DFT results

AgCl4V in Fdd2, no. 43 by r2SCAN+rVV10 -> ΔE_f -1.28 eV per atom
Pb3FeAs8O24 in P2/m by r2SCAN+U+rVV10 -> ΔE_f -1.46 eV per atom
K2AuI in Fm-3m by r2SCAN+rVV10 -> ΔE_f -0.92 eV per atom
dititanium oxide (Ti2O) in I4_1/amd, no. 141 by DFT-r2SCAN -> ΔE_f -1.89 eV per atom
Ca2GaLi in Fm-3m, no. 225 by DFT-HSE06 -> ΔE_f -0.28 eV per atom
MnNaO4V in Cmcm, no. 63 by DFT-PBE -> density ρ 3.61 g/cm^3, energy relative to the most stable decomposition products 6 meV/atom, E_coh 5.33 eV per atom
Co5Se4 in R3m, no. 160 by DFT-r2SCAN -> density ρ 5.89 g/cm^3, E_coh 3.86 eV per atom, N(E_F) 0.418 per eV per atom
Mg5PrPt2 in Immm, no. 71 by DFT-r2SCAN (remark: 4f moments left out) -> magnetic moment per atom 0.00 Bohr magnetons per atom